{"compound": "Y6Mg23Ga", "space_group": "Fm-3m, #225", "method": "r2SCAN", "elastic constant C11 [GPa]": 63.7, "elastic constant C12 [GPa]": 33.7, "elastic constant C44 [GPa]": 37.6}
{"compound": "ZrNiSi2", "space_group": "Cmcm, #63", "method": "r2SCAN", "elastic constant C11 [GPa]": 250, "elastic constant C12 [GPa]": 117, "elastic constant C13 [GPa]": 114, "elastic constant C22 [GPa]": 259, "elastic constant C23 [GPa]": 142, "elastic constant C33 [GPa]": 274}
{"compound": "SrCa2Cu2Si2", "space_group": "R-3m", "method": "r2SCAN", "elastic constant C11 [GPa]": 111, "elastic constant C12 [GPa]": 22.0, "elastic constant C13 [GPa]": 29.9, "elastic constant C33 [GPa]": 23.4, "elastic constant C44 [GPa]": 31.5, "elastic constant C14 [GPa]": 5.3}
{"compound": "ordered W0.75Mo0.25", "space_group": "Immm, #71", "method": "r2SCAN", "elastic constant C44 [GPa]": 175, "elastic constant C55 [GPa]": 141, "elastic constant C66 [GPa]": 140}
{"compound": "Ba2Ag5Al5", "space_group": "Amm2", "method": "r2SCAN", "elastic constant C11 [GPa]": 118, "elastic constant C12 [GPa]": 33.0, "elastic constant C13 [GPa]": 44.3, "elastic constant C22 [GPa]": 100, "elastic constant C23 [GPa]": 45.0, "elastic constant C33 [GPa]": 96.1}
{"compound": "monoclinic KClO3", "space_group": "P21/m", "method": "r2SCAN", "elastic constant C46 [GPa]": 1.9}
{"compound": "Sb3AsTe6", "space_group": "P2_1/m, #11", "method": "r2SCAN+rVV10", "elastic constant C11 [GPa]": 30.6, "elastic constant C12 [GPa]": 15.1, "elastic constant C13 [GPa]": 19.1, "elastic constant C22 [GPa]": 65.3, "elastic constant C23 [GPa]": 13.8, "elastic constant C33 [GPa]": 29.0}
{"compound": "W2Rh3Ir3", "space_group": "P-6m2, #187", "method": "r2SCAN", "elastic constant C11 [GPa]": 599, "elastic constant C12 [GPa]": 208, "elastic constant C13 [GPa]": 221, "elastic constant C33 [GPa]": 639, "elastic constant C44 [GPa]": 154}